compound, space group, experimental value, theory, remark, E_form [eV atom⁻¹]
trigonal Al6CuNi3, "P3m1, no. 156", -, SevenNet-0 (machine-learned potential), -, -0.5
tetragonal Cd5Hg2S7, "I-4m2, no. 119", -, HSE06, -, -0.6
orthorhombic PdTe5, "Cmmm, no. 65", -, HSE06, doubtful: it includes the strain energy of another functional's geometry, -0.1
hexagonal SnIn, "P-6m2, no. 187", -, MS-PBEl, -, 0.0
tetragonal NiCr, "P4/mmm, no. 123", -, SCAN, doubtful: it includes the strain energy of another functional's geometry, 0.1
HfTiZr2Ni2Si6, Cm, -, SevenNet-l3i5 (machine-learned potential), -, -0.5
hexagonal In2Ir3Sr, "P6/mmm, no. 191", -, HSE06, doubtful: it includes the strain energy of another functional's geometry, -0.2
monoclinic Ag2P2S7, "C2/m, no. 12", -, SCAN+rVV10, doubtful: it includes the strain energy of another functional's geometry, 0.0
orthorhombic PtPdMo, "Cmmm, no. 65", -, BEEF-vdW, -, -0.2
tetragonal CoPtFe3Mn3, "P4mm, no. 99", -, PET-OMat-S (machine-learned potential), -, -0.1
tetragonal Al3Ru2Nb, "P4/mmm, no. 123", -, r2SCAN, -, -0.6
Cs2PbF2I4, I4/mmm, -, SCAN+rVV10, doubtful: it includes the strain energy of another functional's geometry, -1.6
trigonal Bi2BaO6, "P-31m, no. 162", -, r2SCAN, -, -1.5
orthorhombic LiPd3La4, "Pmm2, no. 25", -, PBEsol, -, -0.5
Y2Sc2InN5, C2/m, -, SCAN+rVV10, doubtful: it includes the strain energy of another functional's geometry, -1.7
orthorhombic PdY, "Cmcm, no. 63", "PdY (phase not stated): formation enthalpy = -190 kJ/mol (298 K, high temperature calorimetry)", BEEF-vdW, -, -0.9